Computed values

Task: estimate the harmonic transition-state theory on RPBE//rev-vdW-DF2 result for the reaction TiBr* + H* → Ti* + HBr* on Al-terminated Al3Ti(110) (remark: the program warned about an electronic state; a lower minimum lies just before the saddle; the saddle is mainly another motion than the bond's breaking).
Answer: log10 of the forward rate constant in s⁻¹ (200 °C, per site at unit coverages) -10.3, log10 of the forward rate constant in s⁻¹ (300 °C, per site at unit coverages) -6.0 and log10 of the forward rate constant in s⁻¹ (400 °C, per site at unit coverages) -3.0

Q: What does r²SCAN on HSE06 geometries give for a vacancy of Ge next to a vacancy of Si in zinc-blende SiGe in F-43m (an ordered alloy, charge -1, spin 1/2, about C1 symmetry, nucleus: Si with 3 Ge at 2.40 to 2.51 Å, 5.75 Å from the atom with the most spin) (remark: the ground state is unsure; sensitive to the k-mesh; rough, as it's sensitive to the k-mesh; the isotropic part lacks core polarization)?
A: The isotropic ²⁹Si hyperfine coupling a is 55.3 MHz and the axial ²⁹Si hyperfine coupling b (A∥ = a + 2b) is 4.26 MHz.

Q: What does CCSD(T)//ωB97X-D3(BJ) give for the EI fragmentation pathway PdS + e⁻ → Pd⁺ + S + 2e⁻ (gas phase) (remark: not checked against measurements; a large triples correction; includes a large, rough spin-orbit shift)?
A: The thermochemical threshold energy at 0 K is 10.90 eV.

Q: What does HSE06 on r²SCAN+rVV10 geometries give for non-polar orthorhombic (Pbcn) HfO2 with Ba on 3.12% of the cation sites and compensating vacancies on 1.56% of the O sites (clamped to the polar phase's (001) plane at -3% biaxial strain, in its own lowest orientation, one quasi-random Hf31BaO63 cell) (remark: not checked against measurements)?
A: The theoretical band gap (counting any defect levels) is 5.60 eV.

Task: estimate the scalar-relativistic CCSD(T) result for the Cd + Hf system (two neutral atoms in free space) (lowest electronic state found, relative to the separate atoms) (remark: not checked against measurements; lacks spin-orbit coupling, which matters here).
Answer: interaction energy (1.1 Å apart) 161.2 eV, interaction energy (1.2 Å apart) 105.3 eV, interaction energy (1.3 Å apart) 69.75 eV, interaction energy (1.4 Å apart) 46.75 eV, interaction energy (1.5 Å apart) 31.74 eV and interaction energy (1.6 Å apart) 21.84 eV

Q: What does LAK ΔSCF on r²SCAN geometries give for an O atom (of a hydroxyl; neighbours Ga at 1.88 Å (which has 4 O), Ga at 2.04 Å (5 O); H at 0.966 Å; 0.97 Å from the defect) at interstitial H (charge -1; as a hydroxyl; nearest metals Ga at 2.5 Å, Ga at 2.6 Å, Ga at 2.9 Å, Ga at 3.0 Å and Zn at 3.2 Å) in amorphous In-Ga-Zn-O (In:Ga:Zn = 1:2:1) (remark: a learned potential made the glass; metals trap two of the electrons, and in HSE06 such forms are almost never as stable as charge +1; without the cell's charged background, about 0.2 eV higher per unit of positive charge)?
A: The core-level O 1s binding-energy shift (relative to its element's mean in the defect-free film) is 1.88 eV.

Task: estimate the ωB97M-V//r²SCAN+rVV10 result for bis(ethylcyclopentadienyl)ruthenium adsorbed on a full inhibitor layer of (tert-butyl)(dimethylamino)dimethylsilane (bound by SiMe2(tBu)(NMe2) + H* → SiC6H15* + C2H7N; 0.7 per nm²) on methylated amorphous SiO2 with 2.8 Si-CH3/nm² and 1.4 OH/nm² (model of SiOCH) (1.45 nm² cell) (remark: not checked against measurements; one patch of a glass that a learned potential made; the slab may have a lower form).
Answer: molecular adsorption energy (negative if bound) -0.93 eV

Task: estimate the r²SCAN + Landauer transport result for the titanium impurity at a Σ13 (320)/[001] symmetric tilt grain boundary in face-centered cubic copper (substituting for Cu, 4.34 solute atoms per nm²) (remark: this method missed its lab check on pure metals' clean boundaries; may not be converged).
Answer: specific resistance added to the clean boundary's 0.557 fΩ m², specific resistance 0.674 fΩ m², mean electron reflection probability 44.0 % and Landauer conductance per area 0.6526 ×10¹⁵ S/m²

Task: estimate the B2GP-PLYP-D3(BJ)//ωB97X-D3(BJ) result for the gas-phase dissociative ionization e⁻ + H2NCH2CH2NH2 → NH2CH2CH2⁺ (rearranged) + NH2 + 2 e⁻ (parent molecule: ethylenediamine) (remark: this method's mean absolute error is over its lab check's limit).
Answer: thermochemical threshold energy at 0 K 8.76 eV

Q: What does r2SCAN give for an In atom (bonded to 6 O; 3.20 Å from the defect) at interstitial H (charge -1; as H on metal; nearest metals Zn at 1.8 Å, In at 1.9 Å, Ga at 2.7 Å, In at 3.2 Å and Ga at 3.2 Å) in amorphous In-Ga-Zn-O (In:Ga:Zn = 1:3:2) (remark: such values missed their lab check, which had only other elements; a learned potential made the glass; usually not the lowest form at this charge)?
A: The quadrupole coupling C_Q of ¹¹⁵In is -243 MHz and the field-gradient asymmetry η is 0.41.

Q: What does PBE0-D3(BJ) give for gaseous PH2Et?
A: The P-H distance (centre to ligand) is 1.422 Å, the P-C distance (centre to ligand) is 1.852 Å, the intrinsic atomic orbital charge on the central P is 0.17 e and the Bader charge on the central P is 1.48 e.

Q: What does r²SCAN on r²SCAN+rVV10 geometries give for the La-for-Hf substitution at a (011)-plane 90° domain wall with head-to-tail polarization in the Pca2_1 phase of Hf0.5Zr0.5O2 (a twin that exchanges b and c, by the operation (a,c,b), cations ordered in planes that alternate along a, charge -1, defect at (0, 0, 0) of the non-polar parent's cell, one defect per 75 Å² of wall) (remark: not checked against measurements; the periodic cell distorts the wall's potential step; uncorrected for its images' field, which can attract the wall)?
A: The size of its energy difference between the two domains is 0.001 eV.

Task: estimate the HSE06 on r²SCAN geometries result for an O atom (bonded to 1 In, 1 Ga and 2 Zn; 3.17 Å from the defect) at an O vacancy holding one H (charge -1; as H on metal; the missing O was bonded to 1 In, 1 Ga and 1 Zn; nearest metals Ga at 1.4 Å, In at 1.7 Å, Zn at 2.2 Å, Zn at 3.3 Å and In at 3.5 Å) in amorphous InGaZnO4 (remark: such values missed their lab check; a learned potential made the glass; metals trap two of the electrons, and in HSE06 such forms are almost never as stable as charge +1).
Answer: quadrupole coupling C_Q of ¹⁷O 3.36 MHz

Task: estimate the r²SCAN on HSE06 geometries result for Fe replacing Hf in HZO in Pc, no. 7 (polar orthorhombic phase, Hf and Zr in alternate (001) planes, charge +2, spin 2, about C1 symmetry, nucleus: Fe with 6 O at 1.79 to 1.94 Å, part of the defect and with the most spin) (remark: a lower, rearranged state exists; the ground state is unsure).
Answer: net spin on the atom (in its Voronoi cell) 2.473 electrons

Q: What does RPBE + defect scattering theory give for O at an interstitial site in ZrAl in Cmcm, no. 63 (remark: not checked against measurements)?
A: The residual resistivity in the dilute limit (averaged over directions) is 18.4 μΩ cm per at.%.

Q: What does PBEsol give for wurtzite GaN with Ca on 25% of the cation sites and Zr on 25% of the cation sites (stress-free, one quasi-random Ga24Ca12Zr12N48 cell) (remark: not checked against measurements)?
A: The static permittivity perpendicular to c (at fixed strain) is 12.54 and the static permittivity along c (at fixed strain) is 15.87.

Task: estimate the DD-r²SCAN result for the N self-interstitial in beta-silicon nitride (net spin 1 μB at charge 0 and 0 μB at charge -1, in a metastable form at charge -1) (remark: such values missed their lab check).
Answer: relaxation energy (charge 0, from the geometry of charge -1) 1.04 eV, Huang Rhys factor (charge 0, from the geometry of charge -1) 12, effective phonon energy (charge 0, along the 0/-1 configuration coordinate) 81 meV, relaxation energy (charge -1, from the geometry of charge 0) 1.02 eV, Huang Rhys factor (charge -1, from the geometry of charge 0) 12 and effective phonon energy (charge -1, along the 0/-1 configuration coordinate) 77 meV

Q: What does harmonic transition-state theory on r²SCAN+rVV10//rev-vdW-DF2 give for the reaction WOCl3* → WOCl2* + Cl* on W(110) (remark: the same calculation in rev-vdW-DF2 missed its lab check on barriers; further bonds break past the saddle)?
A: The log10 of the forward rate constant in s⁻¹ (200 °C) is 10.7, the log10 of the forward rate constant in s⁻¹ (300 °C) is 11.1, the log10 of the forward rate constant in s⁻¹ (400 °C) is 11.3 and the log10 of the backward rate constant in s⁻¹ (300 °C, per site at unit coverages) is 6.3.

Q: What does scalar-relativistic r²SCAN give for the Ta + Os system (two neutral atoms in free space) (lowest electronic state found, the interaction energy over the bare nuclei's repulsion) (remark: not checked against measurements; lacks spin-orbit coupling, which matters here)?
A: The screening function (1.8 Å apart) is -8.23e-05 and the screening function (2 Å apart) is -0.000141.

Task: estimate the LDA result for tetragonal (P42/nmc) Hf0.5Zr0.5O2 with La on 12.5% of the cation sites and compensating vacancies on 3.12% of the O sites (clamped to the polar phase's (001) plane at 0% biaxial strain, in its own lowest orientation, one quasi-random Hf14Zr14La4O62 cell) (remark: the same calculation in r2SCAN+rVV10 missed its lab check; the tetragonal cell is distorted, and is tetragonal only on average).
Answer: mean static permittivity (at fixed strain) 33.4, static permittivity normal to the film (at fixed strain, with its fourfold axis in the film's plane) 32.0, lowest principal static permittivity (at fixed strain) 29.9, middle principal static permittivity (at fixed strain) 32.4 and highest principal static permittivity (at fixed strain) 37.8

Q: What does PBEsol (partly with r²SCAN force constants) + T-matrix and Boltzmann transport give for a vacancy on O's site in monoclinic hafnia (threefold O site, charge +2, no free-carrier scattering, averaged over directions) (remark: the same calculation in r2SCAN missed its lab check on dopants that give free carriers; the defect's scattering is probably a little low; the host's anharmonic force constants fit less well than usual; a lower structure may have been missed; this charge state may not be the stable one)?
A: The threshold defect concentration (lowering the lattice thermal conductivity at 300 K by 10%) is 4.8e+19 cm⁻³ and the threshold defect concentration (lowering the lattice thermal conductivity at 300 K by 50%) is 7.4e+20 cm⁻³.

Task: estimate the PBEsol ΔSCF on r²SCAN+rVV10 geometries result for a Si atom (in C6H18N3Si; bonded to 3 N, and to O of the surface) of reacted SiH(NMe2)3 (split into C6H18N3Si (on O) and H (on Ru)) on Ru(0001)-p(2×2)-O (θ = 1/4, hcp sites) (coverage 0.99 per nm²) (remark: not checked against measurements; other products may be lower).
Answer: core-level Si 2p3/2 binding-energy shift (relative to Si bonded to H and 3 N in gaseous SiH(NMe2)3, after adding the adsorbate-free surface's work function) 0.80 eV

Task: estimate the RPBE ΔSCF on r²SCAN+rVV10 geometries result for an O atom (bonded to H and C, and to Mo of the surface) of intact adsorbed EtCOOH on bare Mo(110) (coverage 0.89 per nm²) (remark: its lab check passed, but had no case like this).
Answer: core-level O 1s binding energy (from the Fermi level, calibrated to one measured line) 533.44 eV

Q: What does r²SCAN+rVV10//rev-vdW-DF2 give for SiHOC(CF3)(CHC(CF3)(O))* → SiOC(CF3)(CHC(CF3)(O))* + H* on Rh(111) (remark: the same calculation in rev-vdW-DF2 missed its lab check; the slab's lower magnetic state isn't used)?
A: The activation barrier from the adsorbed reactant is 0.09 eV.